- monoclinic CeMnOTe2 (C2/m, no. 12): PBEsol mean bond length between the Ce site and its 3 nearest neighbours 2.325 angstrom